Relaxed structures from a DFT study of N on P's site next to a vacancy of Ga in GaP (F-43m)

They can include metastable forms, forms that only their symmetry keeps from distorting, and reference structures, such as a clean host or a free molecule. Many lattices were held, and may come from another functional. Learned potentials proposed many of the starting structures, and made any amorphous part.

A supercell with the defect (107 Ga, 1 N and 107 P atoms, charge -2, net moment 1 μB), relaxed in HSE06:
215
Lattice="0 0 16.3558 0 16.3559 0 -16.3559 0 0" pbc="T T T"
Ga -16.352 0.002 0.012
Ga -5.434 0.014 0.01
Ga -8.168 2.727 0.004
Ga -2.66 2.796 0.023
Ga -5.424 5.475 0.021
Ga -8.181 8.174 0.011
Ga -10.976 10.837 0.026
Ga -5.438 10.902 0.002
Ga -13.655 13.597 0.024
Ga -8.193 13.611 0.01
Ga -2.724 13.615 0.002
Ga -10.907 16.345 0.004
Ga -2.643 8.271 0.062
Ga -0.091 10.813 0.07
Ga -16.094 5.623 0.151
Ga -13.798 7.918 0.153
N -14.757 6.579 1.126
P -14.991 1.378 1.361
P -9.543 1.364 1.361
P -4.054 1.398 1.359
P -12.279 4.101 1.358
P -6.805 4.098 1.364
P -1.271 4.188 1.359
P -9.556 6.813 1.361
P -4.055 6.847 1.358
P -12.368 9.45 1.364
P -6.811 9.539 1.366
P -15.024 12.225 1.365
P -9.576 12.232 1.359
P -4.083 12.261 1.372
P -12.278 14.981 1.365
P -6.817 14.994 1.361
P -1.361 14.988 1.366
P -1.238 9.402 1.515
Ga -13.79 5.616 2.464
Ga -2.66 10.839 2.65
Ga -13.64 0.003 2.721
Ga -8.181 0.002 2.723
Ga -2.717 0.006 2.724
Ga -10.919 2.741 2.708
Ga -16.352 2.761 2.728
Ga -5.418 2.758 2.727
Ga -8.182 5.461 2.72
Ga -2.62 5.563 2.732
Ga -10.94 8.174 2.728
Ga -5.428 8.183 2.731
Ga -8.186 10.896 2.724
Ga -10.939 13.594 2.729
Ga -5.447 13.625 2.721
Ga -0.006 13.602 2.731
Ga -13.752 10.782 2.754
P -14.988 4.182 4.011
P -12.361 6.814 4.015
P -15.159 9.385 4.046
P -12.274 1.373 4.079
P -6.805 1.379 4.079
P -1.356 1.375 4.083
P -9.552 4.096 4.079
P -4.036 4.144 4.07
P -6.813 6.82 4.084
P -1.243 6.957 4.066
P -9.554 9.535 4.084
P -4.075 9.558 4.085
P -12.322 12.212 4.069
P -1.375 12.247 4.087
P -6.821 12.268 4.087
P -14.998 14.989 4.084
P -9.557 14.983 4.079
P -4.088 14.998 4.087
Ga -16.354 0.006 5.444
Ga -10.916 0.002 5.441
Ga -5.45 0.008 5.446
Ga -8.18 2.738 5.44
Ga -2.715 2.749 5.442
Ga -13.647 2.788 5.39
Ga -10.967 5.471 5.389
Ga -5.432 5.466 5.44
Ga -0.005 5.507 5.417
Ga -13.687 8.207 5.41
Ga -8.186 8.177 5.445
Ga -2.687 8.191 5.429
Ga -16.344 10.853 5.417
Ga -10.928 10.895 5.444
Ga -5.446 10.899 5.443
Ga -13.642 13.607 5.441
Ga -8.187 13.629 5.447
Ga -2.718 13.62 5.441
P -14.986 1.392 6.783
P -9.541 1.363 6.804
P -4.083 1.376 6.807
P -12.275 4.098 6.801
P -6.806 4.097 6.802
P -1.348 4.108 6.801
P -14.986 6.816 6.827
P -9.57 6.808 6.784
P -4.074 6.83 6.806
P -12.281 9.527 6.805
P -6.82 9.541 6.813
P -1.372 9.557 6.838
P -15.008 12.252 6.806
P -9.553 12.263 6.807
P -4.093 12.271 6.818
P -12.275 14.985 6.803
P -6.818 14.997 6.81
P -1.362 14.997 6.813
Ga -13.637 0.006 8.156
Ga -8.18 0.003 8.174
Ga -2.722 0.009 8.173
Ga -16.351 2.737 8.165
Ga -10.909 2.731 8.161
Ga -5.448 2.735 8.174
Ga -13.633 5.456 8.179
Ga -8.185 5.459 8.156
Ga -2.716 5.461 8.168
Ga -10.914 8.175 8.166
Ga -5.446 8.181 8.174
Ga -0.002 8.179 8.175
Ga -13.638 10.896 8.167
Ga -8.187 10.901 8.174
Ga -2.73 10.909 8.192
Ga -10.913 13.626 8.174
Ga -5.454 13.632 8.176
Ga -0.001 13.623 8.173
P -12.266 1.358 9.528
P -6.811 1.365 9.537
P -1.356 1.371 9.538
P -14.99 4.086 9.545
P -9.536 4.088 9.528
P -4.08 4.096 9.539
P -12.263 6.813 9.545
P -6.812 6.813 9.538
P -1.361 6.816 9.548
P -14.994 9.539 9.547
P -9.548 9.535 9.54
P -12.274 12.259 9.54
P -6.821 12.267 9.539
P -14.991 14.991 9.538
P -9.543 14.99 9.537
P -4.088 14.999 9.539
P -4.095 9.542 9.554
P -1.363 12.274 9.554
Ga -16.353 0.001 10.905
Ga -5.448 0.004 10.907
Ga -13.627 2.718 10.902
Ga -8.172 2.729 10.902
Ga -2.715 2.738 10.91
Ga -10.896 5.449 10.901
Ga -16.348 5.456 10.913
Ga -5.432 5.461 10.916
Ga -13.634 8.17 10.913
Ga -8.179 8.176 10.905
Ga -2.721 8.179 10.917
Ga -10.917 10.893 10.911
Ga -5.46 10.905 10.914
Ga -0.001 10.899 10.917
Ga -13.639 13.61 10.916
Ga -8.182 13.626 10.908
Ga -2.726 13.639 10.913
Ga -10.908 16.35 10.902
P -14.989 1.36 12.272
P -9.535 1.357 12.262
P -4.081 1.368 12.27
P -12.255 4.077 12.256
P -6.803 4.09 12.268
P -1.354 4.096 12.282
P -14.989 6.81 12.28
P -9.538 6.811 12.271
P -4.06 6.81 12.3
P -12.274 9.532 12.283
P -6.821 9.536 12.276
P -1.36 9.538 12.28
P -14.989 12.238 12.3
P -9.546 12.259 12.271
P -4.093 12.271 12.27
P -12.269 14.981 12.269
P -6.814 14.992 12.268
P -1.357 14.998 12.277
Ga -2.717 0.011 13.645
Ga -16.336 2.741 13.646
Ga -10.898 2.719 13.629
Ga -5.433 2.737 13.642
Ga -13.612 5.434 13.636
Ga -8.167 5.453 13.636
Ga -10.919 8.158 13.646
Ga -5.44 8.183 13.642
Ga -8.19 10.895 13.645
Ga -2.729 10.907 13.641
Ga -10.916 13.61 13.643
Ga -5.453 13.631 13.64
Ga -0.005 13.615 13.645
Ga -13.632 16.344 13.637
Ga -8.175 16.352 13.636
Ga -2.659 5.479 13.697
Ga -16.354 8.176 13.664
Ga -13.657 10.836 13.698
P -12.26 1.35 14.989
P -6.805 1.364 14.995
P -1.352 1.378 15.005
P -14.986 4.102 15.002
P -9.528 4.081 14.989
P -4.069 4.104 15.007
P -12.28 6.808 15.002
P -6.807 6.817 15.002
P -9.557 9.53 15.005
P -4.079 9.536 14.999
P -12.283 12.246 15.008
P -6.819 12.262 14.999
P -1.357 12.252 15.004
P -14.995 14.983 15.004
P -9.543 14.982 14.995
P -4.084 14.997 14.999
P -1.29 6.826 15.086
P -15.004 9.466 15.087
Ga -13.616 2.737 16.341
Ga -10.914 5.438 16.341
